{"compound": "In₂MgSSeTe₂", "space_group": "P1", "method": "PBEsol", "bulk modulus K [GPa]": 27}
{"compound": "InNbTi₂", "space_group": "Fm3̄m", "method": "PBEsol", "bulk modulus K [GPa]": 136}
{"compound": "Mn₂S₄V", "space_group": "C2/m", "method": "PBEsol", "bulk modulus K [GPa]": 83}
{"compound": "InCrBF6", "space_group": "P1", "method": "PBEsol", "bulk modulus K [GPa]": 13}
{"compound": "rock-salt OTi", "method": "PBEsol", "bulk modulus K [GPa]": 249}
{"compound": "Ba2AuSe", "space_group": "Cmcm", "method": "PBEsol", "bulk modulus K [GPa]": 32}
{"compound": "BaGa₂Ni₃", "space_group": "P1̄", "method": "PBEsol", "bulk modulus K [GPa]": 56}
{"compound": "Sr4HgPb2", "space_group": "R-3m", "method": "PBEsol", "bulk modulus K [GPa]": 28}
{"compound": "Mg₂Pd", "space_group": "I4/mcm", "method": "PET-OMat-S (machine-learned potential)", "bulk modulus K [GPa]": 58}
{"compound": "WMo2Ru5", "space_group": "Fmm2", "method": "PET-OMat-S (machine-learned potential)", "bulk modulus K [GPa]": 274}
{"compound": "Al₆Cu₃LiNi₂Zr₆", "space_group": "P6̄", "method": "MACE-MPA-0 (machine-learned potential)", "bulk modulus K [GPa]": 113}
{"compound": "CsFr₃H₄O₄", "space_group": "P1", "method": "r2SCAN", "bulk modulus K [GPa]": 20}
{"compound": "CoPt5", "space_group": "P-62m", "method": "PET-OMat-S (machine-learned potential)", "bulk modulus K [GPa]": 228}
{"compound": "AlCNbZr", "space_group": "P3̄m1", "method": "MACE-MPA-0 (machine-learned potential)", "bulk modulus K [GPa]": 138}
{"compound": "Al₄Co₃", "space_group": "R3̄m", "method": "PET-OMat-S (machine-learned potential)", "bulk modulus K [GPa]": 145}
{"compound": "chalcopyrite As₂CdGe", "experiment": "bulk modulus = 70 GPa", "method": "r2SCAN", "bulk modulus K [GPa]": 61}